According to r2SCAN, the point defect Ca_Zn in ordered ZnSe₀.₂₅S₀.₇₅ [No. 215] (ordered phase of the alloy) has a Bader charge of the Ca atom (defect charge 0) of 1.49 e.